DFT results

AlH(CH3) adsorbed on Al-terminated θ-CuAl2(001) precovered with 2.2 hfac per nm², 1.83 nm² cell, hfac: hexafluoroacetylacetonate; rev-vdW-DF2 (remark: the layer rearranges into a lower form than its reference; the search may have missed a lower arrangement of the layer); net Bader charge of the adsorbate 0.18 e; work function change upon adsorption, ΔΦ -0.07 eV; highest adsorbate normal-mode frequency (harmonic approximation) 3026 1/cm
Ni(CH2CHCH2)* on Al/Ni-terminated NiAl(110) precovered with 6.4 Al(CH3)/nm², surface cell area 0.94 nm²; rev-vdW-DF2 (remark: the layer rearranges into a higher form than its reference, and a lower one may exist); net Bader charge of the adsorbate -0.72 e; work function change upon adsorption, ΔΦ -0.01 eV; highest adsorbate normal-mode frequency (harmonic approximation) 3129 1/cm
HF(ads) on O-precovered Mo(110) with an O areal density of 10.7 × 10^14 cm⁻², surface cell area 1.12 nm²; rev-vdW-DF2 (remark: the layer has a lower arrangement that the search missed); net Bader charge of the adsorbate -0.01 e; work function change upon adsorption, ΔΦ -0.06 eV; highest adsorbate normal-mode frequency (harmonic approximation) 3086 1/cm
atomic H adsorbed on Sc/Si-terminated ScSi(010) (axes c < a < b); rev-vdW-DF2; net Bader charge of the adsorbate -0.64 e; work function shift on adsorption at 1 adsorbate per 1.16 nm² 0.17 eV; highest adsorbate normal-mode frequency (harmonic approximation) 931 1/cm
CCHC adsorbed on the Ni (111) facet; rev-vdW-DF2; net Bader charge of the adsorbate -0.81 e; work function shift on adsorption at 1 adsorbate per 0.85 nm² -0.27 eV; highest adsorbate normal-mode frequency (harmonic approximation) 3032 1/cm
SiCl4 on GaAs(110) with OH on all top Ga sites and H on all top As sites, one per site, coverage 0.74 × 10¹⁴ cm⁻², molecular state; r²SCAN+rVV10 (remark: the surface is metastable, as it has a lower form; at best metastable, as a reacted form is lower in r2SCAN+rVV10); net Bader charge of the adsorbate 0.01 e; adsorption-induced vacuum level shift 0.55 eV
Si(nPr)(OMe)3 adsorbed on W(110), with half a layer of O in threefold hollows (2×1), coverage 0.59 × 10¹⁴ cm⁻², molecular state; r²SCAN+rVV10; net Bader charge of the adsorbate 0.07 e; adsorption-induced work function change -1.01 eV
SiH2Cl2 on the Si-terminated TiSi2(111) slab (Strukturbericht C54, initial Cl adatom density 10.3 per nm²), surface cell area 1.36 nm²; rev-vdW-DF2 (remark: the surface itself rearranges; the layer rearranges into a lower form than its reference; an adsorbed state may be short-lived; the layer has a lower arrangement that the search missed; may include a further rebuilding of the surface); net Bader charge of the adsorbate 0.00 e; work function change upon adsorption, ΔΦ -0.05 eV; highest adsorbate normal-mode frequency (harmonic approximation) 2217 1/cm
Ir(CH3C(O)CC(CH3)O)(CO)2 adsorbed on Ir(111) precovered with 5.0 O per nm², 1.61 nm² cell; rev-vdW-DF2; net Bader charge of the adsorbate -0.24 e; work function change upon adsorption, ΔΦ -1.03 eV; highest adsorbate normal-mode frequency (harmonic approximation) 3079 1/cm
cyclo[CH2CH2CH2CHCHCH] adsorbed on Mo/N-terminated β-Mo2N(001); rev-vdW-DF2; net Bader charge of the adsorbate -0.80 e; work function shift on adsorption at 1 adsorbate per 1.08 nm² -0.58 eV; highest adsorbate normal-mode frequency (harmonic approximation) 3022 1/cm
HNCO adsorbed on hydroxylated α-Al2O3(0001), with 15.3 bridging OH per nm², coverage 0.73 per nm², intact; r²SCAN+rVV10; net Bader charge of the adsorbate -0.07 e; adsorption-induced vacuum level shift 0.64 eV
HBr on hydroxyl-covered β-Ga2O3(010), terminal OH density 5.8 nm⁻², bridging OH density 5.8 nm⁻², coverage 0.73 × 10¹⁴ cm⁻², molecular state; r²SCAN+rVV10 (remark: at best metastable, as a reacted form is lower in r2SCAN+rVV10); net Bader charge of the adsorbate 0.02 e; adsorption-induced vacuum level shift 0.10 eV
SiCl2OH on the Ru/Si-terminated CsCl-type RuSi(110) surface; rev-vdW-DF2; net Bader charge of the adsorbate -0.11 e; work function shift on adsorption at 1 adsorbate per 0.97 nm² -0.13 eV; highest adsorbate normal-mode frequency (harmonic approximation) 3696 1/cm
AlH3(NMe3) adsorbed on Ru(0001), with a full layer of H in fcc hollows, coverage 0.99 × 10¹⁴ cm⁻², molecular state; r²SCAN+rVV10; net Bader charge of the adsorbate 0.66 e; adsorption-induced work function change -1.77 eV
1,2,4-triazole adsorbed on Si(100)-(2×1), with one OH and one H on each dimer, and every OH on the same side of the row, coverage 0.85 per nm², intact; r²SCAN+rVV10; net Bader charge of the adsorbate 0.03 e; adsorption-induced vacuum level shift 0.23 eV
adsorbed CH3CCH2 on Al-terminated RuAl(100); rev-vdW-DF2; net Bader charge of the adsorbate -0.83 e; work function shift on adsorption at 1 adsorbate per 1.07 nm² 0.33 eV; highest adsorbate normal-mode frequency (harmonic approximation) 3023 1/cm
Pt(acac) adsorbed on Pt(111), acac: acetylacetonate; rev-vdW-DF2; net Bader charge of the adsorbate 0.17 e; work function shift on adsorption at 1 adsorbate per 1.29 nm² -1.03 eV; highest adsorbate normal-mode frequency (harmonic approximation) 3115 1/cm
HCl on dimer-reconstructed diamond(100) (2×1) with a single H on each dimer atom, coverage 0.99 × 10¹⁴ cm⁻², molecular state; r²SCAN+rVV10; net Bader charge of the adsorbate -0.02 e; adsorption-induced vacuum level shift 0.43 eV
cyclic surface species [C(CHCH3)CCHCHCH] on the Si termination of NiSi2(111); rev-vdW-DF2; net Bader charge of the adsorbate -1.59 e; work function shift on adsorption at 1 adsorbate per 1.15 nm² -0.59 eV; highest adsorbate normal-mode frequency (harmonic approximation) 3135 1/cm
atomic C adsorbed on Si-terminated hexagonal MoSi2(10-11); rev-vdW-DF2; net Bader charge of the adsorbate -2.34 e; work function shift on adsorption at 1 adsorbate per 1.07 nm² -0.19 eV; highest adsorbate normal-mode frequency (harmonic approximation) 742 1/cm
SiI4 adsorbed on the clean NiSi(010) surface, indexed in the Pnma setting with b shortest, coverage 0.89 × 10¹⁴ cm⁻², molecular state; r²SCAN+rVV10 (remark: partly dissociated, with a bond stretched by over 18%; the thin slab distorts; the surface is metastable, as it has a lower form; at best metastable, as a reacted form is lower in r2SCAN+rVV10); net Bader charge of the adsorbate -0.61 e; adsorption-induced work function change -0.24 eV
SiFN(CH3)2 adsorbed on Si-terminated MnP-type RhSi(011) (axes b < a < c); rev-vdW-DF2; net Bader charge of the adsorbate 0.23 e; work function shift on adsorption at 1 adsorbate per 1.58 nm² -0.52 eV; highest adsorbate normal-mode frequency (harmonic approximation) 3027 1/cm
Hf(OMe)4 adsorbed on amorphous Si2N2O with 1.7 NH2, 3.4 OH and 3.4 NH per nm², coverage 0.85 per nm², intact; r²SCAN+rVV10 (remark: one small patch, and a learned potential made the glass; the surface is metastable, as it has a lower form); net Bader charge of the adsorbate 0.01 e; adsorption-induced vacuum level shift -0.36 eV
TaCl5 adsorbed on bare TiN(100), coverage 0.86 per nm², intact; r²SCAN+rVV10; net Bader charge of the adsorbate -1.00 e; adsorption-induced work function change 1.97 eV
OH adsorbed on Rh(111) precovered with 7.9 O per nm², 1.01 nm² cell; rev-vdW-DF2 (remark: the layer rearranges into a higher form than its reference, and a lower one may exist; the search may have missed a lower arrangement of the layer); net Bader charge of the adsorbate -0.35 e; work function change upon adsorption, ΔΦ -0.24 eV; highest adsorbate normal-mode frequency (harmonic approximation) 3538 1/cm
iPrNH2 adsorbed on α-cristobalite SiO2(101) with 4.9 single silanols per nm², coverage 0.61 per nm², intact; r²SCAN+rVV10; net Bader charge of the adsorbate 0.11 e; adsorption-induced vacuum level shift -0.36 eV
SiMe3(NMe2) adsorbed on bare bixbyite In2O3(111), coverage 0.56 × 10¹⁴ cm⁻², molecular state; r²SCAN+rVV10; net Bader charge of the adsorbate 0.09 e; adsorption-induced vacuum level shift -0.60 eV
SiH3(NiPr2) adsorbed on amorphous InGaZnO4 with 6.9 OH per nm², coverage 0.86 per nm², intact; r²SCAN+rVV10 (remark: one small patch, and a learned potential made the glass; the surface is metastable, as it has a lower form); net Bader charge of the adsorbate 0.06 e; adsorption-induced vacuum level shift -0.38 eV
Si2Cl6 on the AlN(0001) surface with 3/4 ML NH2 and 1/4 ML NH3 on the top Al atoms, coverage 1.00 × 10¹⁴ cm⁻², molecular state; r²SCAN+rVV10 (remark: the slab has an unscreened polarization field; at best metastable, as a reacted form is lower in r2SCAN+rVV10); net Bader charge of the adsorbate -0.01 e; adsorption-induced vacuum level shift -0.03 eV
SiH2(NEt2)2 adsorbed on bare Cu(111), coverage 0.67 × 10¹⁴ cm⁻², molecular state; r²SCAN+rVV10; net Bader charge of the adsorbate -0.01 e; adsorption-induced work function change -1.13 eV
CH3NCCH adsorbed on the Al/Co-terminated CoAl(110) surface; rev-vdW-DF2; net Bader charge of the adsorbate -1.71 e; work function shift on adsorption at 1 adsorbate per 0.91 nm² -0.79 eV; highest adsorbate normal-mode frequency (harmonic approximation) 3023 1/cm
adsorbed CH3NC(CH2)NCH3 on the Si-terminated (111) surface of CoSi2 at a preadsorbed Si coverage of 16.1 atoms nm⁻², surface cell area 1.12 nm²; rev-vdW-DF2; net Bader charge of the adsorbate -1.55 e; work function change upon adsorption, ΔΦ -1.16 eV; highest adsorbate normal-mode frequency (harmonic approximation) 3044 1/cm